Computed values

Nb₂TiHf₃N₆ (P3̄m1), +1.5% biaxial strain in the (0001) plane / DFT-r2SCAN / average volume per atom 11.1 Å^3/atom
NiPdBaAs₂ (I4̄m2) / MACE-MPA-0 (machine-learned potential) / average volume per atom 21.6 Å^3/atom